DFT-HSE06 run on RuN2 in Pnnm, (100) surface, 4.1 Å film (remark: doubtful) finished: workfunction = 4.8 eV